Simulation summary

MoTi2In in P4/mmm by DFT (PBEsol) (remark: without LO-TO splitting) => highest phonon wavenumber at q = 0 (without LO–TO splitting) 287 1/cm
Cu2BeBr2Cl2 in Fmm2 by PBEsol+D3(BJ) => computed bandgap energy 1.5 eV
AlZr4C2As in P-6m2, with the lattice vectors of Zr4SnC2As by DFT (PBEsol) => room-temperature resistivity 36 μΩ cm
L10 MnPt, +1.6% uniaxial strain parallel to [001] by r2SCAN+rVV10 => net magnetization 0.0 μB per atom
Pt4S3O in I-42m by DFT (r2SCAN) => ρ_calc 10.86 g/cc, avg. NN distance rNN 2.228 Å, a 4.786 Å, unit-cell edge length c 11.92 Å, average nearest-neighbor distance around S (CN = 4) 2.273 Å, average nearest-neighbor distance around O (CN = 4) 2.204 Å
Ru3RhSn8 in P422, +1% biaxial strain in the (100) plane by DFT (r2SCAN) => minimum optical phonon frequency ω_min at the Γ point (imaginary modes negative) 31.92 1/cm
In3CuLa in I4mm by DFT (PBEsol) => room-temperature resistivity 21 μΩ cm
PtV2HfS8 in C2/m by SevenNet-0 (machine-learned potential) => GH 13.72 GPa, Hill-averaged Young's modulus 36.27 GPa, Poisson's ratio (Voigt–Reuss–Hill average) 0.322, longitudinal wave velocity of the polycrystalline aggregate 3.171 km s⁻¹, polycrystalline shear wave velocity 1.625 km s⁻¹, ΘD (elastic) 201.4 K
SnZn2GeAs4 in I-4 by hybrid DFT (HSE06) => computed bandgap energy 0.8 eV
YHf2Rh3 in P4/mmm by DFT (PBEsol) => minimum optical phonon frequency ω_min at the Γ point (imaginary modes negative) 53.85 1/cm, e-ph resistivity at room temperature (I ∥ ab) 26.93 μΩ cm, phonon contribution to the c-axis resistivity at room temperature 32.92 μΩ cm, electron-phonon coupling strength λ 0.579, mean free path le of conduction electrons at room temperature 4.134 nm
In2LuKBr6 in R3 by DFT (PBEsol) (remark: without LO-TO splitting) => highest phonon wavenumber at q = 0 (without LO–TO splitting) 162 1/cm
TlHCl2 in R-3m by BEEF-vdW => c44 -0.59 GPa
Sr4PbTe5 in I4/mmm by r2SCAN+SOC => formation energy per atom -1.7 eV per atom
Al5InAs3P3 in P3m1 by vdW-DF-cx => computed bandgap energy 0.6 eV
InHf5 in P4/mmm by DFT (PBEsol) (remark: without LO-TO splitting) => highest phonon wavenumber at q = 0 (without LO–TO splitting) 147 1/cm
Ba2Li2PAs in P-6m2 by DFT (PBEsol) => volume per atom 26 Å³/atom
FeCeGe3 in I4mm, +2% uniaxial deformation along [001], cell otherwise fixed by DFT (r2SCAN) => avg. NN distance rNN 2.441 Å, minimum distance from Ge to its nearest neighbors 2.259 Å, largest Ge–ligand distance in the first coordination shell 2.317 Å
NiGe in P4/nmm, with the lattice vectors of NiSi by DFT (PBEsol) => density of states N(E) averaged over approximately EF ± 0.2 eV 0.282 states/eV per atom, ⟨vF⟩ 6.419 10⁵ m/s
Ga2BAs3 in I-4m2 by PBEsol+D3(BJ) => volume per atom 19 Å³/atom
CdHf5 in P4/mmm, -1% uniaxial strain parallel to [100] by DFT (PBEsol) => minimum optical phonon frequency ω_min at the Γ point (imaginary modes negative) 50.85 1/cm
CdMg3S4 in P-43m by WC (remark: doubtful: it includes the strain energy of another functional's geometry) => energy of mixing ΔE_mix (reference states: MgS and CdS, both in space group F-43m) -0.769 meV per atom
Al2CS in P-4m2 by SCAN => formation energy per atom -0.7 eV per atom
SnZnP2 in P-4m2, (001)-plane biaxial strain: +1.6%, cell clamped out of plane by v2-sregTM => computed Eg (direct) 0.688 eV [lab value: unstrained SnZnP2 (I-42d): band gap = 1.66 eV]
Fe4AsP3Te4 in P1 by hybrid DFT (HSE06) => computed bandgap energy 1.8 eV
Sn3TeSe5 in R3, +1.5% biaxial strain in the (0001) plane by DFT-LDA => minimum optical phonon frequency ω_min at the Γ point (imaginary modes negative) 57.08 1/cm
AuLi3 in Pm-3m by hybrid DFT (HSE06) => computed bandgap energy 0.0 eV
RhLaMgSi2 in I-4m2 by DFT-LDA => density of states N(E) averaged over approximately EF ± 0.2 eV 0.423 states/eV per atom
NiAu4Ag in P4/mmm by DFT-LDA => volume per atom 15 Å³/atom
Mg4HgSTe4 in R3m by DFT (PBEsol) => formation energy per atom -0.8 eV per atom
epsilon-SnAg3, (001)-plane biaxial strain: +2%, cell clamped out of plane by DFT (r2SCAN) => minimum optical phonon frequency ω_min at the Γ point (imaginary modes negative) 57.48 1/cm
Ba4P2ClBr in P2/m by DD-r2SCANH => computed Eg (direct) 2.479 eV
PbSnTe2 in P4/mmm by hybrid DFT (HSE06) => volume per atom 33 Å³/atom